Calculated properties

PET-OMat-S (machine-learned potential) gives Ba2GaS6Sb [Fm-3m] a bulk modulus of 56 GPa.

GFN1-xTB (tight binding) predicts that ordered Ge0.9Si0.1 [R3m] has a bulk modulus of 69 GPa.

PET-OMat-S (machine-learned potential) predicts that AgNi [P4/mmm] has a bulk modulus of 132 GPa.

PBE gives C2HfNb [P4/mmm] a bulk modulus of 271 GPa.

PET-OMat-S (machine-learned potential) gives Hf3As4 [I-43d] a bulk modulus of 120 GPa.

EAM (force field) gives Co2PtNi [Cmmm] a bulk modulus of 195 GPa.

LDA predicts that AgBiF4 [R-3m] has a bulk modulus of 84 GPa.

PBEsol predicts that PtSbSc [F-43m] (using the ScNiSb cell parameters) has a bulk modulus of 226 GPa.

PET-OMAD-S (machine-learned potential) gives AlW6 [Fmmm] a bulk modulus of 262 GPa.

SevenNet-0 (machine-learned potential) gives titanium orthosilicate [Cmmm] a bulk modulus of 240 GPa.

PBEsol+SOC gives cuprite (dicopper oxide) a bulk modulus of 131 GPa. Measurements on Cu2O (Pn-3m) find a bulk modulus of 110 GPa (cuprite, 300 K, adiabatic).

SevenNet-0 (machine-learned potential) gives Ni4PtSi10 [R-3m] a bulk modulus of 153 GPa.

PET-MAD-S 1.6 (machine-learned potential) predicts that B3InN4 [P3m1] has a bulk modulus of 249 GPa.

PET-OMat-S (machine-learned potential) predicts that W6C5 [C2/m] has a bulk modulus of 349 GPa.

SevenNet-l3i5 (machine-learned potential) predicts that TaBiV2O10 [P4] has a bulk modulus of 29 GPa.

PBE gives half-Heusler ZrNiSn [F-43m] a bulk modulus of 126 GPa.

PET-MAD-S 1.6+D3(BJ) (machine-learned potential) predicts that Al4SSe2Te [P3m1] has a bulk modulus of 30 GPa.

PET-OMAD-S (machine-learned potential) predicts that BeHgS2 [P63mc] has a bulk modulus of 68 GPa.

PBE predicts that ZnSe [P63mc] (on the lattice of ZnS) has a bulk modulus of 108 GPa. When unstrained ZnSe (F-43m) is measured, the bulk modulus is 62.5 GPa.

PBE predicts that zirconium disilicide [Fddd] has a bulk modulus of 131 GPa.

PBEsol predicts that BiNiSc [F-43m] (using the ScNiSb cell parameters) has a bulk modulus of 134 GPa.

PW91 predicts that zinc germanium dinitride [R3m] has a bulk modulus of 147 GPa.

PBEsol gives Cd5MgS3Se3 [P3m1] a bulk modulus of 55 GPa.

PBEsol gives Ga3Mg [Pm-3m] (using the LuGa3 cell parameters) a bulk modulus of 60 GPa.